Computed values

At the HSE06 on r²SCAN geometries level, B_Si at the Si core of the vacancy-type Frank partial dislocation in silicon carbide (space group P6$_3$mc) (4H, 1/4[0001] Burgers vector, ⟨11-20⟩ line, (0001) fault, lowest core configuration found, one defect per 12.3 Å of dislocation line) (remark: the same calculation in r2SCAN missed its lab check in Si) shows a binding energy to the dislocation (positive = attractive) for a mid-gap Fermi level, charge state +1 at the core and -1 in the bulk of 1.30 eV, a binding energy to the dislocation in charge state 0 (positive = attractive) of 2.71 eV and a binding energy to the dislocation in charge state -1 (positive = attractive) of 1.00 eV. At the r2SCAN meta-GGA level, Se_Si at the 90° Shockley partial in silicon (space group Fd$\bar{3}$m) (Burgers vector 1/6⟨112⟩, line along ⟨110⟩, glide plane (111), core structure: glide set, with the single-period reconstruction, one defect per 15.4 Å of line) (remark: this method missed its lab check; the clean core has a lower form, which was corrected for) shows a binding energy to the dislocation (positive = attractive) for a mid-gap Fermi level, charge state 0 at the core and +1 in the bulk of 1.26 eV, a binding energy to the dislocation in charge state +1 (positive = attractive) of 1.07 eV and a binding energy to the dislocation in charge state 0 (positive = attractive) of 1.46 eV.